First-principles data

At the HSE06 hybrid DFT level, BaOs2O6 (P-31m) (remark: without LO-TO splitting) shows a highest optical phonon frequency at Γ of 695 cm^-1. At the HSE06 hybrid DFT level, GeSbTe3 (R3m) (uniaxial strain ∥ [1-100]: -2.4%) shows a density of states within about 0.2 eV of the Fermi energy of 0.464 states/eV per atom.